The band of the bend of OH bonded to Si (mixed with the Si-O stretch of OH bonded to Si; the lower in wavenumber of 2 such; 3 modes per cell) at the reacting site after the step O-H* + Hf(OMe)4 → O-Hf(OMe)3* + MeOH on α-cristobalite SiO2(101) with 4.9 single silanols per nm² (1.6 nm² cell) was studied in r2SCAN+rVV10 (remark: the product may have lower forms), where its share of the named motion in the band equals 55 %. The band of the skeletal bend at Si bonded to two C, N and O (mixed with the skeletal bend at N bonded to two C and Si; In-O stretch of OH bonded to Ga and In; one mode per cell) at the reacting site before the step O-H* + O-SiMe2(NMe2)* → (O)2SiMe2* + HNMe2 (earlier: SiMe2(NMe2)2 binds at O-H and loses NMe2 as HNMe2) on amorphous InGaZnO4 with 6.9 OH/nm² (cell area 1.2 nm²) was studied in r2SCAN+rVV10 (remark: one small patch, and a learned potential made the glass; less sure, as it couples to atoms that were held), where its share of the named motion in the band equals 24 %.